Relaxed structures from a DFT study of the reaction Ge-Se + H2 → Ge-H + H-Se of one molecule with one Ge-Se bond in amorphous GeSe2

They can include metastable forms, forms that only their symmetry keeps from distorting, and reference structures, such as a clean host or a free molecule. Many lattices were held, and may come from another functional. Learned potentials proposed many of the starting structures, and made any amorphous part.

A cell of the film after the reaction (34 Ge, 2 H and 68 Se atoms), relaxed in r2SCAN+rVV10:
104
Lattice="14.4688 0.1733 -0.3084 0.1747 14.6776 0.3222 -0.3135 0.3205 15.156" pbc="T T T"
Ge 10.098 3.68 0.088
Ge 1.408 3.222 0.385
Se 4.06 7.537 0.532
Se 11.581 9.11 0.48
Se 0.686 5.5 0.584
Ge 2.37 9.181 0.555
Se 6.381 12.606 0.556
Ge 14.287 0.877 0.864
Se 12.124 4.685 0.887
Ge 4.765 14.431 0.96
Ge 6.771 2.945 1.343
Se 8.211 9.93 1.532
Se 0.173 12.983 1.52
Se 10.283 13.125 1.606
Se 12.191 1.46 1.879
Se 9.058 2.84 2.042
Se 6.02 5.12 2.079
Se 5.571 1.185 2.324
Se 1.473 1.925 2.377
Ge 10.229 8.734 2.422
Se 1.317 9.462 2.664
Ge 5.631 12.011 2.702
Se 9.339 6.593 2.79
Se 5.23 9.657 2.875
Se 3.692 13.306 2.864
Ge 11.457 5.55 2.986
Ge 9.098 11.679 3.046
Se 13.136 7.218 3.146
Ge 11.579 14.209 3.285
Ge 3.2 9.649 4.08
Se 10.481 10.167 4.294
Se 7.33 12.513 4.348
Ge 6.155 4.626 4.409
Se 13.151 13.042 4.633
Se 9.93 0.271 4.68
Se 11.506 4.03 4.83
Se 7.298 2.599 4.902
Se 3.968 4.055 5.217
Se 2.584 11.557 5.348
Ge 13.293 7.564 5.504
Se 3.558 7.793 5.484
Se 14.334 9.687 5.564
Se 7.13 6.41 5.777
Ge 5.259 2.275 6.098
Se 4.588 14.76 6.202
Ge 11.703 13.844 6.367
Ge 10.669 5.365 6.638
Se 11.184 7.657 6.569
Ge 1.625 8.19 6.804
Se 0.486 6.093 6.928
Se 8.365 5.193 7.313
Se 10.658 11.875 7.278
Se 12.549 0.57 7.602
Ge 3.107 11.31 7.646
Se 5.474 11.523 7.827
Ge 10.482 1.979 7.968
Se 2.048 2.264 8.024
Se 1.667 13.153 8.173
Ge 3.339 14.844 8.232
Se 5.944 2.664 8.319
Se 11.895 4.175 8.405
Se 2.324 9.35 8.788
Se 3.74 5.761 9.021
Ge 3.846 3.385 9.143
H 12.918 11.103 9.072
Ge 9.725 12.4 9.408
Se 14.004 8.173 9.553
Se 7.982 14.025 9.657
Se 8.769 10.288 9.845
Ge 5.918 12.789 9.791
H 12.233 13.59 9.825
Se 10.116 7.065 10.244
Se 10.536 1.296 10.341
Ge 13.521 10.39 10.287
Se 4.361 14.469 10.351
Ge 11.053 4.956 10.664
Se 11.499 12.899 10.927
Se 7.526 3.723 10.97
Ge 12.286 7.637 11.076
Ge 3.669 5.496 11.406
Se 0.799 11.603 11.4
Se 3.661 3.122 11.491
Ge 9.732 3.1 11.539
Se 5.648 11.56 11.811
Se 11.993 9.793 12.026
Ge 7.868 10.841 11.972
Se 12.848 5.558 12.093
Se 1.927 6.812 12.293
Se 5.455 6.449 12.707
Ge 7.032 4.727 13.05
Se 7.979 8.873 13.286
Se 9.206 12.267 13.395
Se 10.32 2.282 13.691
Ge 0.581 11.298 13.739
Se 3.1 0.683 14.022
Se 14.08 2.353 13.953
Se 8.837 5.842 14.11
Se 6.376 2.784 14.189
Se 13.354 12.981 14.29
Se 0.114 9.036 14.395
Ge 2.414 6.216 14.576
Ge 9.288 10.287 14.649
Se 3.243 3.986 14.655
Se 2.706 11.566 14.733

A cell of the film with the gas or its products, at a minimum along the reaction's path (34 Ge, 2 H and 68 Se atoms), relaxed in r2SCAN+rVV10:
104
Lattice="14.85 -0.4396 0.6758 -0.4417 14.331 0.0771 0.707 0.0677 14.2996" pbc="T T T"
Se 2.873 4.131 0.834
Se 6.697 3.368 0.924
Se 13.401 6.104 0.892
Se 0.309 9.708 0.94
Ge 4.417 2.264 1.317
Ge 12.967 8.373 1.429
Se 10.284 3.352 1.499
H 3.45 10.147 1.54
H 3.009 10.746 1.459
Se 8.482 9.785 2.123
Ge 12.196 4.587 2.289
Se 3.555 13.414 2.372
Ge 13.073 1.157 2.582
Se 6.281 6.926 2.605
Ge 5.576 11.868 2.686
Ge 8.743 7.327 2.781
Se 14.067 3.275 2.882
Ge 6.26 4.614 2.908
Se 3.068 8.036 3.122
Ge 0.832 8.845 3.087
Se 10.801 0.886 3.277
Se 11.741 8.95 3.379
Se 1.476 1.642 3.526
Se 14.612 -0.324 3.704
Se 4.024 4.183 3.708
Se 6.657 13.896 3.722
Se 10.573 12.927 4.077
Se 11.099 5.215 4.315
Se 7.853 3.661 4.386
Se 14.598 6.462 4.604
Se 0.613 10.663 4.596
Ge 12.366 7.146 4.77
Ge 8.456 13.222 5.106
Se 4.231 11.648 5.196
Se 3.025 7.749 5.441
Se 8.097 7.552 5.477
Ge 1 2.1 5.854
Ge 2.52 10.049 5.87
Ge 4.346 3.616 5.984
Ge 7.643 5.252 6.101
Se 8.219 11.072 6.051
Se 5.198 1.566 6.612
Se 1.727 0.009 6.745
Se 9.306 0.613 6.655
Se 13.528 2.203 6.686
Se 2.091 4.018 6.735
Ge 6.01 11.258 6.819
Se 11.911 8.004 6.932
Se 5.539 5.345 7.172
Ge 9.685 7.319 7.291
Se 5.49 9.056 7.434
Se 9.406 4.986 7.667
Se 2.083 10.887 8.038
Se 0.398 7.325 8.146
Se 5.585 13.105 8.216
Se 12.521 13.092 8.193
Ge 8.042 -0.03 8.558
Ge 13.156 1.04 8.714
Ge 5.141 2.619 8.908
Ge 1.534 0.383 9.062
Ge 0.38 9.547 9.06
Se 9.114 8.658 9.176
Se 3.876 6.947 9.595
Se 11.179 1.887 9.692
Ge 5.662 8.53 9.741
Se 12.941 9.845 9.714
Se 7.335 1.853 9.77
Se 3.73 0.454 10.063
Se 0.455 6.063 10.126
Se 7.586 7.187 10.184
Ge 13.154 12.143 10.236
Se 8.7 12.878 10.222
Se 14.848 1.639 10.305
Se 0.521 12.793 10.376
Se 5.538 10.693 10.621
Ge 10.687 0.028 11.127
Ge 2.16 7.433 11.11
Se 11.94 7.115 11.291
Se 1.147 9.534 11.302
Se 2.384 3.586 11.523
Se 5.877 4.624 11.829
Se 9.095 4.275 11.913
Se 11.957 12.988 12.083
Ge 3.263 1.512 12.205
Se 9.42 9.879 12.429
Se 12.873 3.756 12.621
Ge 11.066 5.305 12.559
Ge 3.841 4.874 12.94
Ge 5.44 10.719 12.989
Ge 11.158 8.428 13.103
Se 3.332 11.789 13.062
Se 9.929 0.896 13.226
Se 5.454 1.139 13.182
Se 2.812 6.997 13.309
Ge 7.554 5.486 13.456
Se 2.055 0.388 13.91
Ge 11.865 2.103 13.984
Se 6.031 8.678 14.049
Se 7.101 12.132 14.013
Se 12.774 9.871 14.069
Ge 8.075 9.933 14.392
Ge 3.73 13.665 14.422
Se 10.545 6.638 14.539
Se 13.678 0.669 14.556

A cell of the film with the gas or its products, at a minimum along the reaction's path (34 Ge, 2 H and 68 Se atoms), relaxed in r2SCAN+rVV10:
104
Lattice="14.85 -0.4396 0.6758 -0.4417 14.331 0.0771 0.707 0.0677 14.2996" pbc="T T T"
Se 12.454 0.235 0.8
Se 13.42 6.054 0.845
Se 0.316 9.806 0.908
Se 3.044 4.274 0.951
Se 6.715 3.008 1.124
Ge 13.027 8.322 1.397
Ge 4.312 2.201 1.46
Se 10.227 3.368 1.665
Se 8.567 9.557 2.109
Se 2.899 12.803 2.236
Ge 12.254 4.509 2.288
Se 14.2 3.206 2.598
Se 6.468 6.72 2.69
Ge 8.93 7.128 2.795
Ge 13.182 1.102 2.903
Se 3.226 8.508 2.897
Ge 5.217 11.932 2.941
Ge 6.413 4.421 3.021
Ge 0.909 8.973 3.036
Se 9.826 -0.059 3.192
Se 11.841 8.847 3.383
Se 1.71 1.806 3.62
Se 14.992 -0.285 3.727
Se 6.231 -0.073 3.683
Se 4.162 4.115 3.838
Se -0.003 6.917 3.797
Se 11.402 5.08 4.447
Se 8.027 3.554 4.523
Se 11.5 0.914 4.584
Se 0.499 10.62 4.693
Ge 12.592 7.08 4.766
Ge 7.781 13.832 4.952
Se 3.356 7.96 5.177
Se 3.963 11.92 5.378
Se 8.326 7.516 5.466
Se 7.892 11.512 5.555
Ge 1.158 2.184 5.944
Ge 2.479 10.075 5.889
Ge 4.47 3.641 6.133
Ge 7.833 5.24 6.147
Se 1.774 0.055 6.814
Se 8.95 0.795 6.754
Se 13.685 2.346 6.776
Ge 5.909 11.399 6.809
Se 5.239 1.597 6.862
Se 2.227 4.083 6.889
Se 12.143 7.968 6.924
Se 5.713 5.419 7.18
Ge 9.901 7.309 7.293
Se 5.708 9.117 7.343
Se 9.594 4.982 7.718
Se 2.061 10.76 8.106
Se 0.325 7.255 8.178
Se 12.581 13.169 8.194
Se 5.537 12.937 8.551
Ge 7.913 -0.033 8.735
Ge 13.214 1.11 8.755
Ge 1.56 0.432 9.122
Ge 5.172 2.73 9.107
Se 9.257 8.673 9.146
Ge 0.3 9.468 9.107
Se 3.923 6.87 9.448
Ge 5.68 8.483 9.649
Se 11.213 1.951 9.691
Se 12.893 9.889 9.775
Se 3.738 0.615 10.13
Se 7.259 1.776 10.068
Se 0.546 5.968 10.127
Se 7.682 7.235 10.103
Ge 13.198 12.198 10.239
Se 8.805 12.898 10.223
Se 14.872 1.672 10.389
Se 0.566 12.798 10.378
Se 5.072 10.353 10.914
Ge 2.267 7.383 11.036
Ge 10.733 0.096 11.155
Se 12.078 6.98 11.285
Se 1.072 9.393 11.336
Se 2.461 3.743 11.598
Se 9.241 4.214 11.849
Se 6.013 4.599 11.915
Se 12.04 13.095 12.096
Ge 3.193 1.633 12.287
Se 9.574 9.957 12.427
Ge 11.194 5.204 12.613
Se 3.271 12.263 12.568
Se 12.948 3.569 12.854
Ge 3.99 4.923 13.026
Ge 11.249 8.393 13.007
Se 2.98 7.071 13.248
Ge 5.303 9.89 13.244
Se 9.876 0.868 13.258
Se 5.349 1.134 13.328
H 2.298 11.439 13.309
Ge 7.751 5.151 13.616
Se 6.562 7.984 13.841
Se 1.869 0.713 14.019
H 3.965 9.809 13.985
Se 12.845 9.819 14.042
Se 6.758 11.589 14.105
Ge 11.75 2.03 14.223
Ge 8.186 9.659 14.354
Ge 3.431 13.751 14.402
Se 10.564 6.647 14.465

A cell of the film after the reaction (34 Ge, 2 H and 68 Se atoms), relaxed in r2SCAN+rVV10:
104
Lattice="14.85 -0.4396 0.6758 -0.4417 14.331 0.0771 0.707 0.0677 14.2996" pbc="T T T"
Se 13.429 6.161 0.852
Se 0.291 9.892 0.891
Se 3.056 4.334 0.977
Se 6.708 2.981 1.146
Ge 4.275 2.218 1.427
Ge 12.994 8.426 1.386
Se 10.282 3.442 1.55
Se 8.494 9.601 2.166
Ge 12.248 4.634 2.275
Se 3.321 12.972 2.264
Ge 13.062 1.203 2.67
Se 6.381 6.683 2.718
Se 14.135 3.302 2.758
Ge 8.835 7.152 2.828
Ge 5.513 11.697 2.785
Se 3.175 8.515 2.857
Ge 6.373 4.379 3.045
Ge 0.885 9.076 3.027
Se 11.795 8.964 3.36
Se 10.84 1.034 3.541
Se 1.505 1.7 3.594
Se 6.652 13.863 3.567
Se 14.635 -0.263 3.772
Se 4.115 4.037 3.827
Se 10.555 13.06 4.292
Se 11.306 5.211 4.393
Se 7.988 3.521 4.548
Se 14.783 6.616 4.532
Se 0.583 10.804 4.618
Ge 12.512 7.199 4.762
Ge 8.324 13.255 5.118
Se 3.356 8.075 5.158
Se 4.194 11.926 5.344
Se 8.17 7.509 5.463
Ge 2.539 10.23 5.835
Ge 1.031 2.166 5.924
Ge 4.402 3.565 6.123
Se 8.088 11.097 6.055
Ge 7.753 5.216 6.152
Se 9.062 0.609 6.741
Se 1.73 0.067 6.807
Se 5.231 1.539 6.839
Se 13.565 2.302 6.752
Se 2.156 4.048 6.843
Se 12.004 8.059 6.915
Ge 5.921 11.269 6.95
Se 5.606 5.392 7.133
Ge 9.774 7.351 7.278
Se 5.448 9.022 7.482
Se 9.523 5.021 7.722
Se 2.046 10.917 8.045
Se 0.412 7.334 8.112
Se 12.536 13.161 8.199
Se 5.55 12.882 8.625
Ge 7.948 -0.096 8.709
Ge 13.158 1.105 8.755
Ge 0.347 9.544 9.044
Ge 1.522 0.45 9.119
Ge 5.185 2.688 9.073
Se 9.117 8.72 9.127
Se 3.912 6.721 9.575
Se 11.166 1.927 9.715
Se 12.92 9.898 9.726
Ge 5.632 8.368 9.772
Se 7.304 1.776 9.972
Se 3.699 0.615 10.143
Se 0.445 6.048 10.073
Se 7.682 7.2 10.179
Ge 13.175 12.199 10.236
Se 8.758 12.867 10.301
Se 14.828 1.685 10.376
Se 0.539 12.822 10.392
Ge 2.2 7.379 11.042
Se 5.035 10.277 10.992
Ge 10.71 0.072 11.171
Se 11.961 7.103 11.221
Se 1.133 9.464 11.272
Se 2.376 3.723 11.667
Se 9.179 4.247 11.864
Se 5.967 4.632 11.939
Se 12.021 13.067 12.102
Ge 3.193 1.632 12.311
Se 9.518 10.036 12.46
Ge 11.114 5.32 12.554
Se 3.34 12.279 12.591
Se 12.908 3.75 12.702
Ge 3.928 4.942 13.037
Ge 11.214 8.483 13
Se 5.404 1.226 13.245
Se 9.91 0.915 13.264
Se 2.881 7.076 13.267
Ge 5.253 9.892 13.33
H 2.322 11.533 13.359
Ge 7.699 5.151 13.653
Se 6.54 7.999 13.904
Se 12.83 9.904 14.008
Se 2.008 0.663 14.132
Ge 11.826 2.13 14.06
H 3.933 9.828 14.107
Se 6.733 11.615 14.164
Ge 8.167 9.674 14.386
Ge 3.632 13.778 14.407
Se 10.542 6.729 14.453
Se 13.551 0.609 14.682

A cell of the film with the gas or its products, at a minimum along the reaction's path (34 Ge, 2 H and 68 Se atoms), relaxed in r2SCAN+rVV10:
104
Lattice="14.4688 0.1733 -0.3084 0.1747 14.6776 0.3222 -0.3135 0.3205 15.156" pbc="T T T"
Ge 10.222 3.65 0.09
Ge 1.52 3.252 0.32
Se 0.753 5.519 0.443
Se 4.163 7.551 0.559
Se 11.627 9.033 0.636
Ge 2.491 9.217 0.629
Se 6.383 12.488 0.586
Ge 14.409 0.923 0.89
Se 12.245 4.677 0.859
Ge 4.831 14.377 0.982
Ge 6.863 2.889 1.261
Se 8.245 9.928 1.578
Se 0.332 13.034 1.636
Se 10.366 13.065 1.595
Se 12.298 1.461 1.899
Se 9.138 2.791 2.003
Se 6.105 5.066 1.979
Se 5.689 1.141 2.295
Se 1.58 2.03 2.357
Ge 10.19 8.698 2.511
Se 1.427 9.507 2.731
Se 9.44 6.504 2.848
Ge 5.674 11.962 2.766
Se 3.754 13.288 2.916
Ge 11.6 5.514 2.974
Se 5.313 9.608 3.065
Ge 9.157 11.68 3.084
Se 13.346 7.092 3.228
Ge 11.654 14.191 3.254
Ge 3.254 9.627 4.224
Ge 6.186 4.583 4.311
Se 10.454 10.123 4.38
Se 7.389 12.563 4.354
Se 9.96 0.249 4.602
Se 13.166 12.974 4.612
Se 7.373 2.592 4.844
Se 11.551 3.931 4.755
H 1.241 0.868 5.088
Se 4.014 3.971 5.129
H 0.733 0.363 5.301
Se 2.661 11.549 5.485
Ge 13.331 7.545 5.571
Se 3.479 7.729 5.604
Se 14.342 9.689 5.58
Se 7.094 6.402 5.676
Ge 5.352 2.257 6.07
Ge 11.709 13.815 6.32
Se 4.752 14.708 6.268
Ge 10.636 5.291 6.496
Se 11.14 7.589 6.471
Ge 1.599 8.253 6.961
Se 8.341 5.186 7.196
Se 10.592 11.863 7.169
Se 0.394 6.229 7.319
Se 12.595 0.603 7.453
Ge 3.193 11.315 7.785
Se 5.573 11.508 7.936
Ge 10.495 1.824 8.037
Se 2.175 2.255 7.994
Se 6.045 2.717 8.278
Se 11.822 4.107 8.267
Ge 3.496 14.845 8.292
Se 1.81 13.172 8.358
Se 2.316 9.404 8.918
Se 3.84 5.793 8.976
Se 12.894 9.279 9.048
Ge 3.943 3.416 9.102
Ge 9.854 12.327 9.371
Se 8.17 13.99 9.704
Se 8.923 10.222 9.918
Ge 6.072 12.811 9.866
Se 9.883 6.944 10.237
Se 10.999 1.29 10.405
Se 4.562 14.536 10.407
Ge 11.178 4.988 10.525
Se 11.775 12.924 10.639
Ge 11.997 7.898 10.755
Ge 12.919 10.872 10.797
Se 7.816 3.586 10.921
Se 13.204 5.932 11.315
Ge 3.818 5.533 11.358
Se 3.754 3.162 11.451
Se 0.638 11.512 11.544
Ge 10.045 3.054 11.574
Se 5.833 11.613 11.901
Ge 8.041 10.837 12.039
Se 2.13 6.927 12.237
Se 11.93 9.511 12.486
Se 5.663 6.393 12.628
Ge 7.209 4.631 12.963
Se 8.044 8.87 13.361
Se 9.403 12.225 13.469
Se 10.49 2.228 13.744
Ge 0.595 11.315 13.893
Se 3.206 0.674 14.033
Se 6.483 2.711 14.108
Se 8.975 5.782 14.059
Se -0.266 2.16 14.248
Ge 2.518 6.272 14.529
Se 0.217 9.028 14.535
Se 13.374 12.961 14.498
Se 3.354 4.038 14.591
Ge 9.389 10.248 14.728
Se 2.772 11.607 14.748

A cell of the film with the gas or its products, at a minimum along the reaction's path (34 Ge, 2 H and 68 Se atoms), relaxed in r2SCAN+rVV10:
104
Lattice="14.4688 0.1733 -0.3084 0.1747 14.6776 0.3222 -0.3135 0.3205 15.156" pbc="T T T"
Ge 10.281 3.745 0.014
Ge 1.548 3.223 0.297
Se 0.774 5.492 0.358
Se 4.131 7.557 0.498
Se 11.531 9.03 0.527
Ge 2.419 9.166 0.599
Se 6.369 12.514 0.637
Se 12.325 4.665 0.842
Ge 14.45 0.905 0.929
Ge 4.899 14.446 1.077
Ge 6.923 2.966 1.205
Se 8.195 9.897 1.594
Se 10.307 13.067 1.592
Se 12.284 1.426 1.832
Se 6.129 5.157 1.821
Se 0.511 13.053 1.775
Se 9.201 2.89 1.925
Se 5.819 1.231 2.333
Se 1.59 2.06 2.382
Ge 10.18 8.691 2.464
Se 1.339 9.477 2.698
Se 9.47 6.482 2.774
Ge 5.64 11.96 2.802
Ge 11.63 5.519 2.932
Se 5.219 9.609 3.01
Se 3.789 13.371 3.003
Ge 9.133 11.649 3.08
Se 13.357 7.113 3.187
Ge 11.61 14.199 3.242
Ge 6.323 4.847 4.177
Ge 3.169 9.561 4.182
Se 10.487 10.11 4.329
Se 7.371 12.47 4.4
Se 9.877 0.277 4.543
Se 13.087 12.98 4.647
Se 7.705 2.983 4.733
Se 11.518 3.994 4.757
Se 4.284 4.11 5.186
Se 7.153 6.79 5.431
Se 3.465 7.599 5.443
Ge 13.371 7.478 5.541
Se 2.636 11.48 5.484
Se 14.437 9.585 5.651
Se 5.175 0.221 5.822
Ge 5.783 2.472 6.025
Ge 11.573 13.829 6.304
Ge 10.552 5.403 6.443
Se 11.218 7.656 6.477
Ge 1.657 8.02 6.928
Se 8.225 5.609 7.095
Se 10.426 11.887 7.132
Se 0.397 6.028 7.214
H 0.754 12.813 7.195
H 2.594 14.154 7.326
Se 12.461 0.63 7.422
Ge 3.53 0.391 7.512
Se 2.503 2.522 7.661
Ge 2.914 11.084 7.826
Se 5.252 11.678 7.841
Ge 10.371 1.892 7.973
Se 11.707 4.165 8.194
Se 6.343 2.726 8.307
Se 1.06 12.406 8.583
Se 4.127 5.879 8.935
Se 2.602 8.976 8.882
Ge 4.218 3.5 8.988
Se 12.928 9.443 9.054
Ge 9.657 12.365 9.321
Se 7.972 14.04 9.591
Ge 5.856 12.887 9.795
Se 8.752 10.263 9.912
Se 4.235 14.567 10.114
Se 9.873 7.044 10.192
Se 10.863 1.369 10.336
Ge 11.178 5.092 10.457
Se 11.555 13.007 10.61
Ge 11.986 8.01 10.692
Ge 12.788 11.012 10.82
Se 7.829 3.831 10.896
Se 13.22 6.046 11.191
Se 3.856 3.168 11.309
Ge 3.902 5.544 11.298
Ge 10.032 3.181 11.516
Se 0.429 11.767 11.711
Se 5.657 11.718 11.858
Ge 7.866 10.918 12.019
Se 2.155 6.883 12.155
Se 11.827 9.582 12.462
Se 5.623 6.441 12.707
Ge 7.254 4.758 12.99
Se 7.853 8.941 13.336
Se 9.256 12.266 13.469
Se 10.517 2.33 13.658
Se 9.037 5.917 14.048
Ge 0.459 11.316 14.02
Se 3.321 0.759 14.101
Se 6.551 2.783 14.057
Se -0.227 2.089 14.263
Se 3.37 3.971 14.52
Ge 2.548 6.224 14.453
Se 0.162 8.975 14.476
Ge 9.259 10.264 14.693
Se 2.677 11.59 14.78
Se 13.275 12.81 14.886

A cell of the film after the reaction (34 Ge, 2 H and 68 Se atoms), relaxed in r2SCAN+rVV10:
104
Lattice="14.4688 0.1733 -0.3084 0.1747 14.6776 0.3222 -0.3135 0.3205 15.156" pbc="T T T"
Ge 10.276 3.778 0.002
Ge 1.545 3.22 0.288
Se 0.769 5.489 0.346
Se 4.116 7.567 0.484
Se 11.509 9.029 0.52
Ge 2.393 9.163 0.598
Se 6.357 12.534 0.63
Se 12.318 4.7 0.83
Ge 14.439 0.908 0.925
Ge 4.899 14.467 1.084
Ge 6.922 2.99 1.194
Se 8.183 9.909 1.593
Se 10.289 13.086 1.584
Se 12.257 1.431 1.782
Se 6.121 5.179 1.81
Se 0.511 13.061 1.798
Se 9.2 2.922 1.915
Se 5.825 1.257 2.33
Se 1.572 2.069 2.379
Ge 10.171 8.704 2.466
Se 1.326 9.501 2.699
Se 9.461 6.493 2.777
Ge 5.632 11.976 2.794
Ge 11.627 5.543 2.926
Se 5.215 9.628 2.999
Se 3.788 13.395 3.01
Ge 9.124 11.664 3.071
Se 13.335 7.157 3.18
Ge 11.597 14.219 3.23
Ge 6.34 4.877 4.164
Ge 3.166 9.592 4.169
Se 10.486 10.133 4.322
Se 7.366 12.486 4.391
Se 9.871 0.291 4.543
Se 13.111 13.043 4.626
Se 7.746 3.027 4.719
Se 11.533 4.021 4.756
Se 4.313 4.116 5.18
Se 7.151 6.82 5.434
Se 3.46 7.601 5.392
Ge 13.352 7.513 5.538
Se 2.595 11.465 5.518
Se 14.436 9.613 5.638
Se 5.258 0.238 5.759
Ge 5.834 2.496 6.012
Ge 11.595 13.864 6.29
Ge 10.547 5.421 6.439
Se 11.199 7.677 6.475
Ge 1.665 8.027 6.881
Se 8.219 5.631 7.095
Se 10.493 11.893 7.125
H 2.617 14.198 7.14
Se 0.387 6.049 7.184
Ge 3.552 0.413 7.373
Se 12.454 0.66 7.43
Se 2.514 2.529 7.604
Ge 3.099 11.057 7.814
Se 5.43 11.567 7.811
Ge 10.361 1.909 7.972
Se 11.702 4.183 8.189
Se 6.344 2.714 8.308
H 0.469 11.447 8.387
Se 1.443 12.513 8.719
Se 2.583 8.974 8.846
Se 4.116 5.877 8.909
Ge 4.213 3.5 8.963
Se 12.866 9.459 9.066
Ge 9.683 12.381 9.298
Se 8.006 14.071 9.514
Ge 5.91 12.897 9.721
Se 8.767 10.287 9.902
Se 4.215 14.52 9.971
Se 9.847 7.051 10.186
Se 10.87 1.389 10.331
Ge 11.157 5.101 10.446
Se 11.55 13.022 10.625
Ge 11.955 8.009 10.707
Se 7.819 3.837 10.883
Ge 12.755 11.014 10.855
Se 13.198 6.053 11.193
Se 3.837 3.166 11.281
Ge 3.89 5.544 11.275
Ge 10.021 3.19 11.51
Se 0.412 11.718 11.742
Se 5.688 11.8 11.818
Ge 7.881 10.955 12.006
Se 2.144 6.881 12.138
Se 11.787 9.572 12.48
Se 5.609 6.446 12.684
Ge 7.248 4.771 12.974
Se 7.822 8.977 13.319
Se 9.27 12.282 13.475
Se 10.515 2.356 13.655
Se 6.552 2.799 14.049
Se 9.025 5.943 14.029
Se 3.321 0.782 14.108
Ge 0.392 11.301 14.055
Se -0.226 2.082 14.255
Ge 2.541 6.227 14.439
Se 3.366 3.973 14.508
Se 0.131 8.948 14.498
Ge 9.241 10.275 14.692
Se 2.624 11.592 14.783
Se 13.23 12.785 14.963

A cell of the film after the gas was taken out (34 Ge and 68 Se atoms), relaxed in r2SCAN+rVV10:
102
Lattice="14.4688 0.1733 -0.3084 0.1747 14.6776 0.3222 -0.3135 0.3205 15.156" pbc="T T T"
Ge 10.22 3.657 0.092
Ge 1.523 3.226 0.359
Se 0.764 5.497 0.486
Se 4.167 7.531 0.578
Se 11.625 9.02 0.621
Ge 2.49 9.191 0.642
Se 6.388 12.472 0.587
Ge 14.393 0.899 0.886
Se 12.243 4.682 0.863
Ge 4.837 14.363 0.98
Ge 6.863 2.882 1.258
Se 8.248 9.912 1.577
Se 0.311 13.011 1.635
Se 10.364 13.054 1.585
Se 12.271 1.451 1.86
Se 9.136 2.795 2.006
Se 6.107 5.062 1.968
Se 5.689 1.132 2.292
Se 1.561 1.978 2.387
Ge 10.201 8.695 2.507
Se 1.427 9.49 2.742
Ge 5.678 11.948 2.768
Se 9.443 6.506 2.854
Se 3.758 13.274 2.913
Ge 11.6 5.515 2.98
Se 5.314 9.597 3.076
Ge 9.16 11.668 3.077
Se 13.343 7.098 3.236
Ge 11.648 14.188 3.241
Ge 3.256 9.621 4.234
Ge 6.185 4.591 4.301
Se 10.477 10.129 4.368
Se 7.396 12.552 4.352
Se 9.953 0.24 4.591
Se 13.196 13.021 4.601
Se 7.368 2.597 4.838
Se 11.547 3.935 4.759
Se 4.011 3.986 5.115
Se 2.657 11.548 5.483
Ge 13.326 7.555 5.579
Se 3.477 7.73 5.623
Se 14.339 9.698 5.584
Se 7.089 6.413 5.664
Ge 5.344 2.269 6.059
Se 4.726 14.727 6.244
Ge 11.725 13.84 6.308
Ge 10.63 5.301 6.495
Se 11.133 7.598 6.473
Ge 1.593 8.263 6.972
Se 8.334 5.199 7.188
Se 10.64 11.869 7.163
Se 0.385 6.241 7.333
Se 12.59 0.64 7.443
Ge 3.19 11.326 7.783
Se 5.571 11.52 7.919
Ge 10.484 1.839 8.039
Se 2.17 2.267 7.994
Se 6.045 2.735 8.264
Se 11.814 4.12 8.268
Se 1.806 13.187 8.349
Ge 3.491 14.858 8.281
Se 2.311 9.421 8.925
Se 3.828 5.801 8.992
Se 12.888 9.287 9.05
Ge 3.945 3.424 9.101
Ge 9.874 12.339 9.355
Se 8.184 14.002 9.67
Ge 6.085 12.824 9.843
Se 8.937 10.238 9.909
Se 9.878 6.958 10.245
Se 10.997 1.302 10.404
Se 4.578 14.553 10.384
Ge 11.17 5 10.525
Se 11.786 12.938 10.639
Ge 11.995 7.906 10.759
Ge 12.924 10.881 10.8
Se 7.811 3.59 10.921
Se 13.199 5.938 11.316
Se 3.765 3.151 11.45
Ge 3.812 5.523 11.372
Ge 10.041 3.064 11.574
Se 0.65 11.496 11.555
Se 5.846 11.637 11.884
Ge 8.051 10.854 12.028
Se 2.118 6.898 12.268
Se 11.936 9.52 12.491
Se 5.654 6.387 12.643
Ge 7.206 4.63 12.967
Se 8.037 8.88 13.343
Se 9.412 12.227 13.473
Se 10.494 2.241 13.743
Ge 0.595 11.288 13.902
Se 3.21 0.654 14.031
Se 6.488 2.704 14.105
Se 8.966 5.787 14.065
Se -0.254 2.149 14.257
Se 0.217 9.001 14.546
Se 13.367 12.934 14.491
Se 3.353 4.007 14.615
Ge 2.523 6.243 14.557
Ge 9.386 10.241 14.721
Se 2.769 11.581 14.761
